DFT results

With r2SCAN+rVV10, we obtain for the reaction Si-H* + Al2Me6 → Si-Al2Me5* + CH4 (ligand exchange on a hydrogen-ended surface) on Si(100)-(2×1), with one H on each dimer atom (1.18 nm² cell) (remark: its k-points omit Γ, so the gap may be too wide) a position of the reacted slab's lowest empty electronic state relative to E_vac after release of any product gas of -3.21 eV.

With DFT (PBEsol), we obtain for Ba,Nb-codoped polar orthorhombic HfO2 (Pca2₁) with 6.25% Ba and 12.5% Nb on the cation sites (zero stress, single Hf26Nb4Ba2O64 SQS cell, homogeneous polarization switching with polar and spacer layers interchanged) (remark: the same calculation in r2SCAN+rVV10 missed its lab check; real films switch at far lower fields) an intrinsic Ec from the steepest slope of the path (forward) of 10.9 MV/cm and a homogeneous-switching coercive field from the path's steepest slope, backward of 8.9 MV/cm.

Calculations on an O atom (bonded to 3 Ga; 2.94 Å from the defect) at an O vacancy holding one H (charge +1; as H on metal; the missing O was bonded to 4 Ga; nearest metals Ga at 1.9 Å, Ga at 2.2 Å, Ga at 2.3 Å, Ga at 2.5 Å and Ga at 3.3 Å) in amorphous oxide of In and Ga in the atomic ratio 1:5 with r2SCAN meta-GGA (remark: such values missed their lab check; a learned potential made the glass) yield a ¹⁷O quadrupolar coupling constant C_Q of 4.80 MHz and a η (EFG) of 0.40.

With r2SCAN meta-GGA, we obtain for a Zn atom (bonded to 4 O; to 5 O without the defect; 3.40 Å from the defect) at an O vacancy holding one H (charge -1; as H on metal; the missing O was bonded to 1 Ga and 3 Zn; nearest metals Zn at 1.8 Å, Zn at 1.9 Å, Ga at 2.3 Å, Zn at 2.4 Å and Zn at 3.3 Å) in amorphous Ga-Zn oxide (Ga:Zn = 1:2) (remark: not checked against measurements; a learned potential made the glass; metals trap two of the electrons, and in HSE06 such forms are almost never as stable as charge +1; includes a lasting rearrangement of the glass; without the cell's charged background, about 0.2 eV higher per unit of positive charge; with the core hole its sign may differ) an initial-state chemical shift of the Zn 1s binding energy from its mean in the defect-free film of -0.10 eV and a defect-induced initial-state shift in the Zn 1s binding energy of the same atom of -0.08 eV.

Calculations on the band of the O-H stretch of hydrogen-bonded OH bonded to two Al (the lower in wavenumber of 2 such; one mode per cell) at the reacting site after the step O-H* + MoOCl4 → O-MoOCl3* + HCl on hydroxylated α-Al2O3(0001) slab bearing 15.3 bridging OH per square nanometer of surface (1.4 nm² per periodic cell) with r2SCAN+rVV10 (remark: the product may have lower forms) yield a bond length averaged over the stretching bonds of 0.972 Å, a Cartesian spring constant between the bonded atoms along the internuclear axis of 44.0 eV/Å² and a H-bond contact distance between H and Cl of 2.29 Å.

With rev-vdW-DF2//r2SCAN+rVV10, we obtain for the removal of one surface atom as H2O(g) on α-MoO3(010) (initially bare) at a coverage of 1.5 HBr/nm² (1.29 nm² slab cell) (remark: not checked against measurements; an upper bound; the slab may be too thin) an energy required for removal at the least strongly held site found, any ligands being taken from the surface of 0.93 eV.

Calculations on Mg impurity at the fcc Cu Σ9 (114)[1-10] symmetric tilt GB (substitutional (Cu replaced), solute loading 3.69 atoms per nm²) with LAK + Landauer transport (remark: the same calculation in r2SCAN missed its lab check on pure metals' clean boundaries; a lower structure may exist; may not be converged) yield a solute-induced increase in specific grain boundary resistance of 0.019 fΩ m², a resistance-area product of 0.141 fΩ m², an average electron reflection coefficient of 13.7 % and a Landauer conductance per unit area of 0.9750 ×10¹⁵ S/m².

Calculations on the reaction MoO2F2* → MoO2F* + F* on Mo(110) precovered with 3.6 C2H5 per nm² (1.12 nm² cell) with rev-vdW-DF2 yield a transition-state Mo–F bond length for the bond being broken of 2.52 Å, a modulus of the imaginary harmonic frequency of the transition structure on a rigid slab of 158 cm⁻¹, a transition-state net Bader charge of the adsorbate of -2.25 e and a ZPE correction to Ea,fwd of -0.03 eV.

Calculations on a surface Zr atom (bonded to 5 O, and to Cl of the adsorbate; 1.0 Å below the adsorbate-free surface's top heavy atom; one of 2 alike) beside the adsorbed product of the step SiCl3* → SiCl2* + Cl* (earlier: Si2Cl6 dissociates at its bond to SiCl3; SiCl3 = trichlorosilyl) on ZrO2(-111) (monoclinic, clean surface) (θ = 0.75 nm⁻²) with r2SCAN on r2SCAN+rVV10 geometries (remark: the product may have lower forms) yield a Bader effective charge of zirconium in the ground state of 2.63 e, a Q_Bader of Zr (final state, incl. core-hole charge) of 2.67 e and a difference between the highest and lowest initial-state Zr 3d5/2 shifts of like atoms of 0.06 eV.

With HSE06 on r2SCAN+rVV10 geometries, we obtain for a 2-QL In2S3 film (α-In2Se3 prototype) with AbBcA–BaCcB stacking and an octahedral–octahedral interface (P = 1 GPa along the layer normal, ABC notation starting at the bottom, uppercase for anion sites) (remark: not checked against measurements; a layer's own planes slip at some shifts, so it may keep its form only by symmetry) an average electrostatic potential at the top-layer atoms relative to the bottom-layer atoms of -9.8 mV.

Calculations on a shorted FeCAP made of (001)-oriented Pca21 ZrO2 and (111)-oriented, titanium-terminated TiN electrodes (10 cation layers, rock-salt TiN strained to match the film, abrupt interfaces, single domain, polarization referenced to cubic fluorite) with r2SCAN+rVV10 (remark: not checked against measurements; a band edge is near the Fermi level in r2SCAN+rVV10, so carriers may spill into the film) yield an internal electric field along the film normal (positive along the polarization) of -3.1 MV/cm.

With r2SCAN on HSE06 geometries, we obtain for a Mn–B defect pair (Mn_Ga–B_Ga) in GaN (charge +1, spin 3/2, about C1 symmetry, nucleus: N with 1 Mn at 1.88 Å and 3 Ga at 2.00 to 2.01 Å, 1.88 Å from the atom with the most spin) a ¹⁴N nuclear quadrupole coupling constant of 1.18 MHz and a net unpaired spin inside the atomic Voronoi polyhedron of -0.043 electrons.